Calculated properties

## initially bare TiN(100), after replacing 5.6 N per nm² by O, 0.71 nm² cell
r²SCAN+rVV10 results
remark: from a provisional projection
O-Ti ICOHP (avg.), added O attached to 5 Ti: -2.39 eV
avg. O-Ti bond order from ICOBI, added O on 5 Ti: 0.32